SevenNet-0+D3(BJ) (machine-learned potential) predicts that BC$_2$N (Pmm2) (-1.5% biaxial strain in the (100) plane) has an E$_{strain}$ of 7.259 meV atom⁻¹ and an average in-plane stress (σ$_{xx}$ + σ$_{yy}$)/2 (tensile > 0) of -13.60 GPa.
EAM (force field) predicts that Ti$_3$W$_4$ (Fmmm) (+0.8% uniaxial strain along [001]) has an E$_{strain}$ of 0.863 meV atom⁻¹ and a uniaxial stress σ (positive in tension) of 2.050 GPa.
PET-OMat-S (machine-learned potential) predicts that ordered AlAs$_{0.25}$Sb$_{0.75}$ (Cm) (+0.75% biaxial strain in the (010) plane) has an E$_{strain}$ of 1.009 meV atom⁻¹ and an average in-plane stress (σ$_{xx}$ + σ$_{yy}$)/2 (tensile > 0) of 0.781 GPa.
DFT-PBE gives ordered Ge$_{0.5}$Si$_{0.5}$O$_2$ (Cmmm) (+2% uniaxial strain along [100], other dimensions held) an E$_{strain}$ of 5.103 meV atom⁻¹ and a uniaxial stress σ (positive in tension) of 9.337 GPa.
DFT-PBE predicts that NbCoSn (F-43m) (+0.75% biaxial strain in the (001) plane) has an E$_{strain}$ of 1.924 meV atom⁻¹ and an average in-plane stress (σ$_{xx}$ + σ$_{yy}$)/2 (tensile > 0) of 2.383 GPa.
DFT-PBEsol gives Cd3SeTe2 (P3m1) (-3.6% uniaxial strain along [0001], other dimensions held) an E$_{strain}$ of 9.442 meV atom⁻¹ and a uniaxial stress σ (positive in tension) of -2.608 GPa.
MACE-MPA-0 (machine-learned potential) predicts that ordered Ga$_{0.75}$Al$_{0.25}$P (P3m1) (+1% uniaxial strain along [0001]) has an E$_{strain}$ of 1.095 meV atom⁻¹ and a uniaxial stress σ (positive in tension) of 1.663 GPa.
DFT-PBEsol predicts that PZT 50/50 (Pb$_2$ZrTiO$_6$) (P4mm) (-3% uniaxial strain along [110], other dimensions held) has an E$_{strain}$ of 10.37 meV atom⁻¹ and a uniaxial stress σ (positive in tension) of -8.014 GPa.